SiH3F adsorbate on Mo(111)
functional: rev-vdW-DF2
remark: some starts fell apart, so it may be short-lived
minimum bond length from adsorbed-species silicon to surface molybdenum: 2.45 Å
minimum bond length from adsorbed-species hydrogen to surface molybdenum: 1.88 Å
F–Si bond length in the adsorbate: 1.63 Å
length of the longest Si-H bond within the adsorbed species: 1.76 Å